Within PBEsol on HSE06 geometries, interstitial C in beta-Si3N4 [P63/m] (charge +3, spin 1/2, about Cs symmetry, nucleus: N with 1 C at 1.41 Å and 2 Si at 1.73 Å, 1.41 Å from the atom with the most spin) is found to have an a_iso(¹⁴N) of 13.8 MHz, a dipolar hyperfine coupling T of ¹⁴N (A∥ = A_iso + 2T) of 7.45 MHz, a ¹⁴N NQCC of 2.13 MHz and a spin-up minus spin-down electron count in the atom's Voronoi cell of 0.145 electrons. Within DD-PBE0 on HSE06 geometries, a vacancy–vacancy defect pair (V_{N}–V_{Ga}) in hexagonal GaN (charge +1, spin 1/2, about C1 symmetry, nucleus: N with 4 Ga at 1.94 to 1.96 Å, 2.98 Å from the atom with the most spin) is found to have an a_iso(¹⁴N) of 4.07 MHz, a dipolar hyperfine coupling T of ¹⁴N (A∥ = A_iso + 2T) of 2.08 MHz, a ¹⁴N NQCC of 0.05 MHz and a spin-up minus spin-down electron count in the atom's Voronoi cell of 0.036 electrons.